Calculated properties

Within rev-vdW-DF2, the band of the Si-O stretch of OH bonded to Si (3 modes per cell) at the reacting site after the step Si-O-H* + HfCl4 → Si-O-HfCl3* + HCl (earlier: SiCl4 binds at O-H and loses Cl as HCl, then H2O replaces the grafted group's Cl with OH, releasing HCl (three times)) on α-cristobalite SiO2(101) with 4.9 single silanols per nm² (1.6 nm² cell) (remark: such values missed their lab check in r2SCAN+rVV10; the product may have lower forms) is found to have an intensity-weighted band centre (harmonic) of 886 1/cm.